Simulation summary

Calculations on h-boron nitride (+1.5% biaxial strain in the (0001) plane) with GW (G0W0 from PBE) yield a calculated bandgap of 4.75 eV. When unstrained BN (hexagonal, P63/mmc) is measured, the band gap is 5.8 eV (298 K).